First-principles data

Task: estimate the r2SCAN result for an O atom (bonded to 2 Ga and 1 Zn; 3.94 Å from the defect) at an O vacancy holding one H (charge -1; as H on metal; the missing O was bonded to 1 In and 2 Ga; nearest metals In at 1.7 Å, Ga at 1.9 Å, Ga at 1.9 Å, Ga at 3.2 Å and Ga at 3.6 Å) in amorphous indium gallium zinc oxide with an atomic ratio of In:Ga:Zn = 1:4:1 (remark: such values missed their lab check; a learned potential made the glass; metals trap two of the electrons, and in HSE06 such forms are almost never as stable as charge +1; the sign means little, as η is near 1).
Answer: ¹⁷O quadrupole coupling C_Q (eQV_zz/h) -4.89 MHz and electric-field-gradient (EFG) asymmetry η 0.99

Task: estimate the r2SCAN result for an O atom (bonded to 1 In and 3 Ga; 3.93 Å from the defect) at an O vacancy with one H 3.6 Å away (charge -1; as H on metal; the missing O was bonded to 1 In and 2 Ga; the metals nearest to the vacant site are In at 1.5 Å, Ga at 1.7 Å, In at 2.5 Å, Ga at 3.0 Å and Ga at 3.3 Å) in amorphous indium gallium oxide with an atomic In:Ga ratio of 1:2 (remark: such values missed their lab check; a learned potential made the glass; metals trap two of the electrons, and in HSE06 such forms are almost never as stable as charge +1).
Answer: ¹⁷O quadrupole coupling C_Q (eQV_zz/h) 2.78 MHz and electric-field-gradient (EFG) asymmetry η 0.05

Task: estimate the HSE06 on r2SCAN geometries result for an O atom (bonded to 2 Ga and 1 Zn; 2.60 Å from the defect) at an O vacancy holding one H (charge +1; as H on metal; the missing O was bonded to 2 Ga and 1 Zn; nearest metals Ga at 1.8 Å, Ga at 1.9 Å, Zn at 2.6 Å, Zn at 2.9 Å and Ga at 3.3 Å) in amorphous gallium zinc oxide with an atomic Ga:Zn ratio of 1:1 (remark: such values missed their lab check; a learned potential made the glass).
Answer: ¹⁷O quadrupole coupling C_Q (eQV_zz/h) 3.69 MHz

Q: What does LAK on r2SCAN geometries give for an O atom (bonded to 1 In and 2 Ga; 3.03 Å from the defect) at an O vacancy holding two H (charge 0; as two H on metals; the missing O was bonded to 3 Ga; nearest metals Ga at 1.6 Å, Ga at 2.1 Å, Ga at 2.4 Å, In at 3.3 Å and Ga at 3.4 Å) in amorphous indium gallium oxide with an atomic In:Ga ratio of 1:1 (remark: such values missed their lab check; a learned potential made the glass; includes a lasting rearrangement of the glass)?
A: The ¹⁷O quadrupole coupling C_Q (eQV_zz/h) is 4.62 MHz.

Q: What does r2SCAN give for an O atom (bonded to 4 In; 2.90 Å from the defect) at interstitial H (charge +1; as a hydroxyl; nearest metals In at 2.5 Å, In at 2.7 Å, In at 2.7 Å, In at 2.8 Å and In at 2.9 Å) in amorphous In-Ga oxide (In:Ga = 2:1) (remark: such values missed their lab check; a learned potential made the glass)?
A: The ¹⁷O quadrupole coupling C_Q (eQV_zz/h) is 1.89 MHz and the electric-field-gradient (EFG) asymmetry η is 0.53.

Q: What does r2SCAN give for an O atom (bonded to 3 In and 1 Ga at 2.11 to 2.22 Å) in amorphous indium gallium zinc oxide with an atomic ratio of In:Ga:Zn = 3:2:1 (defect-free quenched configuration #3) (remark: such values missed their lab check; a learned potential made the glass)?
A: The ¹⁷O quadrupole coupling C_Q (eQV_zz/h) is 2.06 MHz and the electric-field-gradient (EFG) asymmetry η is 0.12.

Q: What does r2SCAN give for an O atom (bonded to 3 In and 1 Zn at 1.94 to 2.52 Å) in amorphous indium zinc oxide with an atomic In:Zn ratio of 5:1 (defect-free quenched configuration #6) (remark: such values missed their lab check; a learned potential made the glass)?
A: The ¹⁷O quadrupole coupling C_Q (eQV_zz/h) is 1.98 MHz and the electric-field-gradient (EFG) asymmetry η is 0.53.

Task: estimate the LAK on r2SCAN geometries result for an O atom (bonded to 2 In, 1 Ga and 1 Zn; to 1 In, 1 Ga and 1 Zn without the defect; 2.62 Å from the defect) at interstitial H (charge -1; as H on metal; nearest metals In at 1.9 Å, In at 2.0 Å, Ga at 3.0 Å, Ga at 3.2 Å and In at 3.4 Å) in amorphous indium gallium zinc oxide with an atomic ratio of In:Ga:Zn = 2:3:1 (remark: such values missed their lab check; a learned potential made the glass; the structure isn't a minimum in HSE06; usually not the lowest form at this charge).
Answer: ¹⁷O quadrupole coupling C_Q (eQV_zz/h) 2.94 MHz